1. Si3N4 film on the Si(111) substrate, Si atom (bonded to 3 N at 1.65 to 1.67 Å; 2.2 Å from the defect's centre; 2.7 Å into the amorphous Si3N4 from the interface) at an N vacancy (charge +1; 2.2 Å into the amorphous Si3N4 from the interface) in a stack: HSE (remark: one small model of the interface) net charge on Si from ground-state IAO population analysis 1.45 e